Computed values

Formula; Symmetry; Case; Functional; Remark; Result
Ge3S4Te2; P3m1; (0001)-plane biaxial strain: -0.5%; r2SCAN+D3(BJ); -; volume 22 Å³/atom
LaYSi2O7; C2/m; C2 order with 67% unlike pairs; AM05; doubtful: it includes the strain energy of another functional's geometry; energy relative to the C2 order with 100% unlike pairs 1.298 meV/atom
TaW4; I4/m; -; HISS; -; volume 16 Å³/atom
Zn4N; Pm-3m; -; PBEsol; -; density of states within about 0.2 eV of the Fermi level 0.331 states/eV per atom
ordered Na0.5Li0.5GeCl3; R3; -; PBEsol; without LO-TO splitting; top optical phonon 300 cm-1
BaCuTeO6; P-31m; -; MACE-MPA-0 (machine-learned potential); -; bulk modulus 49 GPa
PtV2S6; C2/m; -; r2SCAN+D3(BJ); -; "lattice constant a 11.69 Å; lattice constant b 3.068 Å; lattice constant c 9.620 Å; density 5.200 g/cm³; mean distance to the nearest neighbour 2.342 Å; β of the conventional cell 115.1 °"
HfZr2Ag; P4/mmm; (110)-plane biaxial strain: +2%; PBEsol; -; computed band gap 0.0 eV
AuCoS2; R-3m; -; mBEEF; -; mean electron mass 0.56 m_e
ordered Ga0.5Al0.5As0.25Sb0.75; C2; -; LAK; -; computed band gap 1.2 eV
vanadium monoselenide (VSe); Cmcm; -; WC; -; largest spin moment on one atom 2.015 μB
C4H5BrAtN3; P-1; -; rev-vdW-DF2; -; computed band gap 1.6 eV